Computed values

G0W0 from r2SCAN (with r2SCAN's spin-orbit coupling added) predicts that K2RuONBr5 (Pnma, no. 62) has a minimum vertical band gap from one-shot GW with spin-orbit coupling of 3.64 eV and a computed direct QP gap minus fundamental QP gap (G_0W_0, SOC included) of 0.00 eV.